Computed values

With MACE-MPA-0 (machine-learned potential), we obtain for a neutral V_Al center in Nb₂NiAl₃ in P6₃/mmc, #194 (vs. pure elements, 36 atoms/cell) a ΔEf of 2.42 eV.

Calculations on a neutral P-on-As antisite (site 2 of 5) in Ga6Al2P3As5 in Pm (32-atom cell, from the pure elements) with rSCAN (remark: doubtful: it includes the strain energy of another functional's geometry) yield a ΔEf of -0.16 eV.

With r2SCAN, we obtain for a neutral Cd_Zn center (next to 4 S) in Cd₄Zn₂S₅Te in P3m1, #156 (vs. pure elements, 36 atoms/cell) a ΔEf of -0.03 eV.

Calculations on a neutral Se_S center (site 2 of 2) in Mg₃S₂Se in Cc, #9 (vs. pure elements, 72 atoms/cell) with PBEsol+D3(BJ) (remark: doubtful: it includes the strain energy of another functional's geometry) yield a ΔEf of 0.57 eV.

With PBEsol, we obtain for a neutral V_Si center in CaRhSiN in P4/nmm, #129 (vs. pure elements, 32 atoms/cell) a ΔEf of 5.76 eV.

With r²SCAN+D3(BJ), we obtain for a neutral S_Hf center in HfZrS₃Te in P-3m1, #164 (vs. pure elements, 36 atoms/cell) a ΔEf of 7.23 eV.

With PET-OMAD-S (machine-learned potential), we obtain for a neutral V_Ir center in Sc₄IrNiCu₂ in R-3m, #166 (vs. pure elements, 32 atoms/cell) a ΔEf of 2.74 eV.

Calculations on a neutral V_Ni center in TiNiSi in P-62m, #189 (vs. pure elements, 27 atoms/cell) with LDA (remark: doubtful: it includes the strain energy of another functional's geometry) yield a ΔEf of 2.74 eV.

With r2SCAN, we obtain for a neutral Hᵢ center in cubic diamond (carbon) (vs. pure elements, 54 atoms/cell) a ΔEf of 5.25 eV.

Calculations on a neutral Hg-on-Cd antisite (site 7 of 7) in Cd7HgS8 in P3m1 (48-atom cell, from the pure elements) with r²SCAN+rVV10 yield a ΔEf of 1.19 eV.

With HSE06, we obtain for a neutral Ta_Al center (next to 8 Al, 1 Nb, 1 Ta and 2 W) in TaNbWAl₉ in Fmm2, #42 (vs. pure elements, 36 atoms/cell) (remark: doubtful: it includes the strain energy of another functional's geometry) a ΔEf of 0.75 eV.

Calculations on a neutral Ga vacancy (site 2 of 3) in Ga2AlN3 in P-4m2 (48-atom cell, from the pure elements) with r²SCAN+D4 (remark: doubtful: it includes the strain energy of another functional's geometry) yield a ΔEf of 8.00 eV.

Calculations on a neutral Se interstitial in Hg3Zn5S5Se3 in P3m1 (48-atom cell, from the pure elements) with PET-OMat-S (machine-learned potential) yield a ΔEf of 1.16 eV.

Calculations on a neutral V_O center (site 3 of 4) in Be₂La₂O₅ in C2/c, #15 (vs. pure elements, 36 atoms/cell) with PBEsol yield a ΔEf of 6.59 eV.

Calculations on a neutral V_Zn center (site 4 of 5) in CdZn₅SSe₅ in Cm, #8 (vs. pure elements, 36 atoms/cell) with SG4 yield a ΔEf of 3.18 eV.

Calculations on a neutral Oᵢ center in RhBi₂ in P-1, #2 (24-atom supercell, Bi-rich conditions) with HSE06 (remark: doubtful: it includes the strain energy of another functional's geometry) yield a ΔEf of 0.07 eV.